First-principles data

[PBEsol] Pt₂PbGa₂ (P6₃/mmc): average DOS within approximately ±0.2 eV of the Fermi level = 0.353 states/eV per atom
[BEEF-vdW] Fe₅Sn₄Si (P4/mmm): net magnetic moment μ = 0.06 μB/atom
[HSE06] TaV2Rh3Ni6 (C2/m), +3% biaxial strain in the (100) plane: average DOS within approximately ±0.4 eV of the Fermi level = 0.495 states/eV per atom, strain-induced change in total energy = 30.56 meV per atom, average of the two in-plane principal stresses (tension taken as positive) = 12.77 GPa
[r²SCAN] ZrAgGa (P6₃/mmc): average DOS within approximately ±0.2 eV of the Fermi level = 0.749 states/eV per atom
[rMS-RPBEl] FeCo₈ (I4/mmm), +1.6% strain applied along the [100] axis: average DOS within approximately ±0.2 eV of the Fermi level = 0.692 states/eV per atom, spin polarisation in the vicinity of the Fermi level = -61.22 %, maximum local spin moment = 2.699 μ_B
[PBEsol] ScPt₅Sn₂ (I4/mmm): cell volume per atom = 16.7 A^3/atom
[optPBE-vdW] Ce2PtRh5B2 (I4/mmm): average DOS within approximately ±0.2 eV of the Fermi level = 1.412 states/eV per atom, spin polarisation in the vicinity of the Fermi level = 87.49 %, maximum local spin moment = 0.523 μ_B
[LDA] Ir₃B₂ (Imma), -1.5% [001] uniaxial strain, lateral dimensions fixed: average DOS within approximately ±0.2 eV of the Fermi level = 0.361 states/eV per atom